Calculated properties

We ran r2SCAN meta-GGA on HoPdSn (#189) and found that its ρ$_{calc}$ is 10.11 g/cm^3, its ΔE vs. competing phases is -97 meV/atom and its D(E$_{F}$) is 0.32 per eV per atom.
When ZrTa3N6 (Pmc21) is calculated with r2SCAN meta-GGA, the ρ$_{calc}$ is 11.65 g/cm^3, the ΔE vs. competing phases is 56 meV/atom, the atomization energy per atom is 7.18 eV/atom and the D(E$_{F}$) is 0.13 per eV per atom.
When Ag3Cu3P2S8 (P1) is calculated with r2SCAN meta-GGA, the ρ$_{calc}$ is 4.50 g/cm^3, the ΔE vs. competing phases is 6 meV/atom and the atomization energy per atom is 3.48 eV/atom.
When Ta$_{3}$Te$_{4}$S$_{2}$ (#12) is calculated with r2SCAN+D4, the ρ$_{calc}$ is 8.08 g/cm^3, the ΔE vs. competing phases is 33 meV/atom and the D(E$_{F}$) is 0.33 per eV per atom.
We ran r2SCAN+rVV10 on Sb$_{2}$Si$_{3}$O$_{9}$ (#176) and found that its ρ$_{calc}$ is 4.18 g/cm^3, its ΔE vs. competing phases is -4 meV/atom and its atomization energy per atom is 5.75 eV/atom.
We ran HSE06+D3 on FeW7S16 (Cm) (no spin) and found that its ρ$_{calc}$ is 7.73 g/cm^3.
When uranyl pyrovanadate (U$_{2}$V$_{2}$O$_{11}$) (#14) is calculated with r2SCAN meta-GGA, the ρ$_{calc}$ is 5.18 g/cm^3, the ΔE vs. competing phases is 12 meV/atom and the atomization energy per atom is 6.33 eV/atom. In experiments on U2V2O11 (monoclinic), the density is 5.6 g/cm³ (experimental density).
We ran r2SCAN meta-GGA on Nb5Mo3 (P4/mmm) and found that its ρ$_{calc}$ is 9.18 g/cm^3, its ΔE vs. competing phases is -1 meV/atom, its atomization energy per atom is 6.22 eV/atom and its D(E$_{F}$) is 0.70 per eV per atom.
When Zr$_{6}$PtBi$_{2}$ (#189) is calculated with r2SCAN meta-GGA, the ρ$_{calc}$ is 9.40 g/cm^3, the ΔE vs. competing phases is -55 meV/atom, the atomization energy per atom is 5.54 eV/atom and the D(E$_{F}$) is 0.63 per eV per atom.
When Li$_{2}$IrAl (#216) is calculated with r2SCAN meta-GGA, the ρ$_{calc}$ is 7.38 g/cm^3, the ΔE vs. competing phases is 35 meV/atom, the atomization energy per atom is 3.96 eV/atom and the D(E$_{F}$) is 0.27 per eV per atom.
We ran r2SCAN+U on Na3MnO4 (Pmn21) and found that its ρ$_{calc}$ is 2.68 g/cm^3 and its ΔE vs. competing phases is 1 meV/atom.
We ran r2SCAN meta-GGA on Si$_{12}$CO$_{24}$ (#1) (without spin polarization) and found that its ρ$_{calc}$ is 1.82 g/cm^3 and its atomization energy per atom is 6.32 eV/atom.
We ran r2SCAN+rVV10 on CaCdGa (#12) and found that its ρ$_{calc}$ is 5.34 g/cm^3, its ΔE vs. competing phases is 9 meV/atom, its atomization energy per atom is 2.67 eV/atom and its D(E$_{F}$) is 0.35 per eV per atom.
When Ruddlesden-Popper Ba$_{2}$ZrO$_{4}$ is calculated with r2SCAN meta-GGA, the ρ$_{calc}$ is 6.02 g/cm^3, the ΔE vs. competing phases is -9 meV/atom and the atomization energy per atom is 6.40 eV/atom.
When BaNpO$_{4}$ (#57) is calculated with r2SCAN meta-GGA, the ρ$_{calc}$ is 7.62 g/cm^3, the ΔE vs. competing phases is -70 meV/atom and the atomization energy per atom is 6.25 eV/atom.
We ran r2SCAN meta-GGA on Sc$_{3}$SbSe$_{2}$ (#166) and found that its ρ$_{calc}$ is 5.12 g/cm^3, its ΔE vs. competing phases is 46 meV/atom, its atomization energy per atom is 4.84 eV/atom and its D(E$_{F}$) is 0.35 per eV per atom.
When manganese diphosphide (MnP$_{2}$) (#58) is calculated with r2SCAN meta-GGA, the ρ$_{calc}$ is 4.77 g/cm^3, the ΔE vs. competing phases is 46 meV/atom, the atomization energy per atom is 3.73 eV/atom and the D(E$_{F}$) is 0.31 per eV per atom.
When BaMg$_{6}$Ge$_{2}$ (#123) is calculated with r2SCAN meta-GGA, the ρ$_{calc}$ is 3.30 g/cm^3, the ΔE vs. competing phases is 42 meV/atom, the atomization energy per atom is 2.52 eV/atom and the D(E$_{F}$) is 0.25 per eV per atom.
When rock-salt NbC (Fm-3m) (no spin) is calculated with r2SCAN meta-GGA, the ρ$_{calc}$ is 7.74 g/cm^3, the atomization energy per atom is 7.65 eV/atom and the D(E$_{F}$) is 0.35 per eV per atom. When NbC (B1, Fm-3m) is measured, the cohesive energy is 1570 kJ/mol. When NbC (face-centred cubic, Fm-3m) is measured, the density is 7.82 g/cm³.
When Sc$_{2}$Ni$_{3}$P$_{4}$ (#64) is calculated with r2SCAN meta-GGA, the ρ$_{calc}$ is 5.35 g/cm^3, the ΔE vs. competing phases is 168 meV/atom, the atomization energy per atom is 4.84 eV/atom and the D(E$_{F}$) is 0.50 per eV per atom.
We ran r2SCAN meta-GGA on Mg$_{2}$HgS$_{3}$ (#43) and found that its ρ$_{calc}$ is 4.04 g/cm^3, its ΔE vs. competing phases is 34 meV/atom and its atomization energy per atom is 3.29 eV/atom.
When Ti$_{2}$Zn$_{3}$Al$_{3}$ (#47) is calculated with r2SCAN meta-GGA, the ρ$_{calc}$ is 5.20 g/cm^3, the ΔE vs. competing phases is -7 meV/atom, the atomization energy per atom is 3.46 eV/atom and the D(E$_{F}$) is 0.35 per eV per atom.
We ran r2SCAN meta-GGA on HfZr$_{32}$Te$_{31}$ (#8) and found that its ρ$_{calc}$ is 7.38 g/cm^3, its ΔE vs. competing phases is 72 meV/atom, its atomization energy per atom is 4.98 eV/atom and its D(E$_{F}$) is 0.40 per eV per atom.
When o-MgB$_{12}$C$_{2}$ is calculated with r2SCAN meta-GGA, the ρ$_{calc}$ is 2.72 g/cm^3, the ΔE vs. competing phases is -37 meV/atom and the atomization energy per atom is 6.28 eV/atom.